DFT results

Crystal  Symmetry  System  Functional  Remark  Result  expt.
HgZnSe2  No. 156  at 3 GPa  GGA-PBEsol  -  cell volume per atom 24.4 A^3/atom  -
ZrTi3N4  R-3m  -  LDA  -  DOS within ~0.2 eV of E_F 0.405 states/eV per atom  -
HfTaC2  No. 10  P4/mmm order  r²SCAN  -  density ρ 13.59 g/cm^3; mean distance to the closest neighbouring atom 2.264 angstrom  Ta0.5Hf0.5C (alloy, rock salt, Fm-3m): density = 13.6 g/cm³ (X-ray diffraction)
NbWTi2O8  Pm  +3.6% biaxial strain in the (100) plane  r²SCAN  -  calculated bandgap 0.00 eV  -
InGaSe3  R32  -  r2SCAN+D3(BJ)  doubtful: it includes the strain energy of another functional's geometry  ΔH_f -0.57 eV/atom  -
GeSiO4  No. 9  on the lattice of SnSiO4  mBJ  -  conduction-band effective mass 0.66 m_0  -
RuPt  P-6m2  -  GGA-PBEsol  -  cell volume per atom 14.2 A^3/atom  -
Mg2SnSiN4  No. 82  -  PBE+D3(BJ)  -  conduction-band effective mass 0.26 m_0  -
GeSc2SeTe3  No. 44  +0.8% uniaxial strain along [010]  GGA-PBEsol  doubtful: the gap is so narrow that the bands may be crossed or inverted  calculated minimum direct energy gap 0.146 eV  -
BiNb2SbS4  No. 164  +0.5% biaxial strain in the (0001) plane  GGA-PBE  -  lattice parameter along the a axis 3.403 angstrom; c 17.39 angstrom; density ρ 6.138 g/cm^3; mean distance to the closest neighbouring atom 2.572 angstrom; minimum first-shell distance around Sb 2.772 angstrom; maximum first-shell bond length around antimony 2.772 angstrom  -
CuMnV2S7  No. 5  -  GGA-PBEsol  -  ΔH_f -0.48 eV/atom  -
RhCo2  C2/m  -1% uniaxial strain along [010]  GGA-PBEsol  -  lattice parameter along the a axis 13.10 angstrom; unit-cell parameter b 2.542 angstrom; c 4.381 angstrom; density ρ 10.59 g/cm^3; mean distance to the closest neighbouring atom 2.469 angstrom; minimum first-shell distance around Rh 2.512 angstrom  -
matlockite-type CaFI  P4/nmm  -  GGA-PBE  -  calculated minimum direct energy gap 4.319 eV  -
ZrSiN2O  No. 9  -  GGA-PBE  doubtful  orientationally averaged effective hole mass (harmonic average) 1.960 m_0  -
Na2Ti2Sb2O  No. 139  +2.4% biaxial strain in the (001) plane, other dimensions held  GGA-PBE  -  total magnetic moment per atom 0.11 μ_B/atom  -
MgGaAlSe4  I-4  -  r²SCAN  -  conduction-band effective mass 0.24 m_0  -
CsKHfF6  No. 156  -1.2% biaxial strain in the (0001) plane  GGA-PBEsol  -  cell volume per atom 17.5 A^3/atom  -
In3ScO6  R3  -  GGA-PBE  -  G_Hill 63.35 GPa; Hill Young's modulus E_H 167.5 GPa; C11 265.4 GPa; C12 135.8 GPa; C13 103.5 GPa  -
NiAl  No. 187  on the lattice of AgAl  GGA-PBE  -  mean distance to the closest neighbouring atom 2.807 angstrom; mean distance between the nickel site and the 12 closest atoms 2.884 angstrom  -
K2NaMnF6  I4/mmm  +2.4% biaxial strain in the (001) plane  MACE-MPA-0 (machine-learned potential)  -  E_strain 4.220 meV atom⁻¹; average of the two in-plane principal stresses (tension taken as positive) 1.700 GPa  -
Hg2Zn6S7Se  No. 156  +2% biaxial strain in the (11-20) plane, other dimensions held  GGA-PBE  -  conduction-band effective mass 0.10 m_0  -
CdI2-type MgI2  -  +2.4% biaxial strain in the (0001) plane, other dimensions held  GW (G₀W₀@PBE)  -  calculated bandgap 4.95 eV  -
V6CN5  No. 10  -1% biaxial strain in the (001) plane  GGA-PBEsol  -  calculated bandgap 0.00 eV  -
WMoSeSTe2  No. 156  -  r2SCAN+rVV10  -  calculated minimum direct energy gap 0.804 eV  -